Simulation summary

1. MgZnCdSe3 (P21): B3LYP (remark: doubtful: it includes the strain energy of another functional's geometry) energy of mixing from MgZn2Se3 and MgCd2Se3 in the Cmc21 structure 2.126 meV/atom